First-principles data

According to HSEsol, the (100) face of SnSi2 (space group I41/amd) (H-passivated thin film, t = 8.2 Å) has an ionization potential of 4.81 eV.